trigonal YScAlN$_3$(11$\bar{2}$0) surface (P3m1), 6.4 Å thick | DFT-PBE | EA 2.01 eV